Calculated properties

At the r2SCAN+U shifted to the HSE06 gap level, K3V3O8 (P-3m1) shows a static refractive index n(0) of 1.96, an ε_∞ of 3.84, a real part of the complex refractive index at 589 nm of 2.03, a long-wavelength Δn of 0.024, a birefringence (λ = 589 nm) of 0.008 and a V-number of 16.
According to r2SCAN+rVV10 shifted to the HSE06 gap, Fr2AgCmCl6 (Fm-3m) has a static refractive index n(0) of 1.74, an ε_∞ of 3.03, a real part of the complex refractive index at 589 nm of 1.76, a V-number of 49, a photon energy at which the direct absorption coefficient reaches 1 μm⁻¹ of 5.74 eV and a calculated onset–gap separation (E_onset − E_gap) of 1.06 eV.
At the r2SCAN shifted to the HSE06 gap level, SrCuZnF6 (C2) shows a static refractive index n(0) of 1.45, an ε_∞ of 2.10, a real part of the complex refractive index at 589 nm of 1.46, a long-wavelength Δn of 0.032, a birefringence (λ = 589 nm) of 0.034 and a V-number of 95.
According to r2SCAN+rVV10 shifted to the HSE06 gap, Cs4Ca3InCl12 (Im-3m) has a static refractive index n(0) of 1.79, an ε_∞ of 3.21, a real part of the complex refractive index at 589 nm of 1.72, a photon energy at which the direct absorption coefficient reaches 1 μm⁻¹ of 1.20 eV, a calculated onset–gap separation (E_onset − E_gap) of 0.17 eV and a photon energy at which the direct absorption coefficient reaches 10 μm⁻¹ of 1.20 eV.
According to r2SCAN+U shifted to the HSE06 gap, MnV(P2O7)2 (P1) has a static refractive index n(0) of 1.98, an ε_∞ of 3.94, a real part of the complex refractive index at 589 nm of 2.46, a long-wavelength Δn of 0.146, a birefringence (λ = 589 nm) of 0.890 and a photon energy at which the direct absorption coefficient reaches 1 μm⁻¹ of 1.87 eV.
At the r2SCAN+rVV10 shifted to the HSE06 gap level, Cs4V2Se7 (C2/m) shows a static refractive index n(0) of 2.50, an ε_∞ of 6.23, a real part of the complex refractive index at 589 nm of 2.31, a long-wavelength Δn of 0.224, a birefringence (λ = 589 nm) of 1.458 and a photon energy at which the direct absorption coefficient reaches 1 μm⁻¹ of 1.50 eV.
At the r2SCAN shifted to the HSE06 gap + spin-orbit coupling level, FrRb3I4 (Cmmm) shows a static refractive index n(0) of 1.71, an ε_∞ of 2.91, a real part of the complex refractive index at 589 nm of 1.75, a long-wavelength Δn of 0.002, a birefringence (λ = 589 nm) of 0.002 and a V-number of 26.
According to r2SCAN+rVV10 shifted to the HSE06 gap, C12H10N6 (P-1) has a static refractive index n(0) of 1.88, an ε_∞ of 3.55, a real part of the complex refractive index at 589 nm of 1.97, a long-wavelength Δn of 0.579, a birefringence (λ = 589 nm) of 0.705 and a V-number of 11.
At the r2SCAN+U shifted to the HSE06 gap level, Nb3Mo(PO4)6 (R3) shows a static refractive index n(0) of 1.90, an ε_∞ of 3.61, a real part of the complex refractive index at 589 nm of 1.88, a long-wavelength Δn of 0.014, a birefringence (λ = 589 nm) of 0.104 and a photon energy at which the direct absorption coefficient reaches 1 μm⁻¹ of 1.74 eV.
According to r2SCAN shifted to the HSE06 gap, K4MnNp3O12 (Im-3m) has a static refractive index n(0) of 2.13, an ε_∞ of 4.53, a real part of the complex refractive index at 589 nm of 2.22, a V-number of 17, a photon energy at which the direct absorption coefficient reaches 1 μm⁻¹ of 3.30 eV and a calculated onset–gap separation (E_onset − E_gap) of 0.32 eV.
At the r2SCAN+U shifted to the HSE06 gap level, Li3V(HPO4)(PO4)(OH) (C2/m) shows a static refractive index n(0) of 1.63, an ε_∞ of 2.67, a real part of the complex refractive index at 589 nm of 1.65, a long-wavelength Δn of 0.035, a birefringence (λ = 589 nm) of 0.039 and a V-number of 47.
At the r2SCAN+rVV10 shifted to the HSE06 gap level, LaMg3Bi3 (P63/m) shows a static refractive index n(0) of 3.44, an ε_∞ of 11.8, a real part of the complex refractive index at 589 nm of 4.45, a long-wavelength Δn of 0.278, a birefringence (λ = 589 nm) of 0.204 and a photon energy at which the direct absorption coefficient reaches 1 μm⁻¹ of 1.12 eV.
At the r2SCAN shifted to the HSE06 gap level, SrCdB2O5 (C2/c) shows a static refractive index n(0) of 1.73, an ε_∞ of 2.99, a real part of the complex refractive index at 589 nm of 1.75, a long-wavelength Δn of 0.020, a birefringence (λ = 589 nm) of 0.022 and a V-number of 57.
At the r2SCAN shifted to the HSE06 gap level, Ca2ScTaO6 (P21/c) shows a static refractive index n(0) of 2.00, an ε_∞ of 4.01, a real part of the complex refractive index at 589 nm of 2.04, a long-wavelength Δn of 0.013, a birefringence (λ = 589 nm) of 0.015 and a V-number of 36.
At the r2SCAN+rVV10 shifted to the HSE06 gap level, TlSn2Cl5 (I4/mcm) shows a static refractive index n(0) of 2.20, an ε_∞ of 4.84, a real part of the complex refractive index at 589 nm of 2.30, a long-wavelength Δn of 0.068, a birefringence (λ = 589 nm) of 0.097 and a V-number of 15.
At the r2SCAN+rVV10 shifted to the HSE06 gap level, Cs3Gd2Cl9 (P-3m1) shows a static refractive index n(0) of 1.68, an ε_∞ of 2.83, a real part of the complex refractive index at 589 nm of 1.70, a long-wavelength Δn of 0.010, a birefringence (λ = 589 nm) of 0.010 and a V-number of 49.
According to r2SCAN+rVV10 shifted to the HSE06 gap, Fr2YbI4 (I4/mmm) has a static refractive index n(0) of 1.76, an ε_∞ of 3.12, a real part of the complex refractive index at 589 nm of 1.81, a long-wavelength Δn of 0.013, a birefringence (λ = 589 nm) of 0.023 and a V-number of 22.
According to r2SCAN+U shifted to the HSE06 gap, MgV2O5 (Cmcm) has a static refractive index n(0) of 1.90, an ε_∞ of 3.63, a real part of the complex refractive index at 589 nm of 1.95, a long-wavelength Δn of 0.203, a birefringence (λ = 589 nm) of 0.212 and a V-number of 31.
According to r2SCAN shifted to the HSE06 gap, YCuOS (P21) has a static refractive index n(0) of 2.12, an ε_∞ of 4.50, a real part of the complex refractive index at 589 nm of 2.22, a long-wavelength Δn of 0.069, a birefringence (λ = 589 nm) of 0.068 and a V-number of 15.
At the r2SCAN shifted to the HSE06 gap level, TlBaScF6 (P312) shows a static refractive index n(0) of 1.58, an ε_∞ of 2.48, a real part of the complex refractive index at 589 nm of 1.60, a long-wavelength Δn of 0.019, a birefringence (λ = 589 nm) of 0.018 and a V-number of 43.
According to r2SCAN shifted to the HSE06 gap, CuIrF6 (C2/c) has a static refractive index n(0) of 2.07, an ε_∞ of 4.28, a real part of the complex refractive index at 589 nm of 2.86, a long-wavelength Δn of 0.134, a birefringence (λ = 589 nm) of 0.504 and a photon energy at which the direct absorption coefficient reaches 1 μm⁻¹ of 2.08 eV.
At the r2SCAN+U shifted to the HSE06 gap level, BaTaV2O8 (P1) shows a static refractive index n(0) of 2.05, an ε_∞ of 4.20, a real part of the complex refractive index at 589 nm of 2.33, a long-wavelength Δn of 0.074, a birefringence (λ = 589 nm) of 0.254 and a photon energy at which the direct absorption coefficient reaches 1 μm⁻¹ of 2.02 eV.
At the r2SCAN+rVV10 shifted to the HSE06 gap level, ZrP2O6F2 (P-3m1) shows a static refractive index n(0) of 1.62, an ε_∞ of 2.64, a real part of the complex refractive index at 589 nm of 1.64, a long-wavelength Δn of 0.069, a birefringence (λ = 589 nm) of 0.074 and a V-number of 53.
According to r2SCAN+rVV10 shifted to the HSE06 gap, PbCdIn2Cl6 (P4mm) has a static refractive index n(0) of 1.99, an ε_∞ of 3.96, a real part of the complex refractive index at 589 nm of 2.07, a long-wavelength Δn of 0.010, a birefringence (λ = 589 nm) of 0.020 and a V-number of 18.
According to r2SCAN+rVV10 shifted to the HSE06 gap, TiGeSe3 (Pnma) has a static refractive index n(0) of 3.74, an ε_∞ of 14.0, a real part of the complex refractive index at 589 nm of 3.56, a long-wavelength Δn of 0.736, a birefringence (λ = 589 nm) of 0.616 and a photon energy at which the direct absorption coefficient reaches 1 μm⁻¹ of 0.67 eV.
According to r2SCAN+rVV10 shifted to the HSE06 gap, C5H3ClCuN2O2 (Pc) has a static refractive index n(0) of 1.80, an ε_∞ of 3.25, a real part of the complex refractive index at 589 nm of 1.85, a long-wavelength Δn of 0.150, a birefringence (λ = 589 nm) of 0.160 and a V-number of 22.
According to r2SCAN shifted to the HSE06 gap, K2WO4 (potassium tungstate) (C2/m) has a static refractive index n(0) of 1.71, an ε_∞ of 2.91, a real part of the complex refractive index at 589 nm of 1.73, a long-wavelength Δn of 0.012, a birefringence (λ = 589 nm) of 0.013 and a V-number of 42.
At the r2SCAN shifted to the HSE06 gap level, NbSb3O8 (Pc) shows a static refractive index n(0) of 2.23, an ε_∞ of 4.99, a real part of the complex refractive index at 589 nm of 2.32, a long-wavelength Δn of 0.108, a birefringence (λ = 589 nm) of 0.125 and a V-number of 18.
According to r2SCAN+U shifted to the HSE06 gap, NiNbO4 (I41md) has a static refractive index n(0) of 2.75, an ε_∞ of 7.57, a real part of the complex refractive index at 589 nm of 3.70, a long-wavelength Δn of 0.192, a birefringence (λ = 589 nm) of 0.232 and a photon energy at which the direct absorption coefficient reaches 1 μm⁻¹ of 2.15 eV.
At the r2SCAN shifted to the HSE06 gap level, Zr2FeNiSb2 (R3m) shows a static refractive index n(0) of 4.13, an ε_∞ of 17.1, a real part of the complex refractive index at 589 nm of 6.16, a long-wavelength Δn of 0.044, a birefringence (λ = 589 nm) of 0.134 and a photon energy at which the direct absorption coefficient reaches 1 μm⁻¹ of 1.67 eV.
At the r2SCAN+U+rVV10 shifted to the HSE06 gap level, V3OF11 (P21) shows a static refractive index n(0) of 1.76, an ε_∞ of 3.10, a real part of the complex refractive index at 589 nm of 1.80, a long-wavelength Δn of 0.138, a birefringence (λ = 589 nm) of 0.142 and a V-number of 25.
According to r2SCAN shifted to the HSE06 gap, K2CdZnF6 (Fm-3m) has a static refractive index n(0) of 1.47, an ε_∞ of 2.16, a real part of the complex refractive index at 589 nm of 1.48, a V-number of 82, a photon energy at which the direct absorption coefficient reaches 1 μm⁻¹ of 7.44 eV and a calculated onset–gap separation (E_onset − E_gap) of 1.84 eV.